Task: estimate the r2SCAN+rVV10 result for ThRuBe (P-6m2).
Answer: cell volume per atom 18.4 Å3/atom

Q: What does r2SCAN+rVV10 give for InGaS$_3$ (R3m)?
A: The m$_e$* is 0.22 m_e.

Task: estimate the r2SCAN result for xenotime-type ScPO$_4$.
Answer: ε$_∞$ 3.55, lowest optical phonon frequency 125 cm-1, highest optical phonon frequency for q → 0 including the nonanalytic term 1203 cm-1 and negative-permittivity bandwidth in the 770–1250 cm⁻¹ range 61 cm-1

Q: What does r2SCAN+rVV10 give for LiBiCl4 (I41/a) (remark: without LO-TO splitting)?
A: The highest Γ-point phonon frequency is 353 cm-1.